With DFT-PBEsol, we obtain for BaCdBO3F [P-6] a total (electronic + ionic) dielectric constant of 22.2.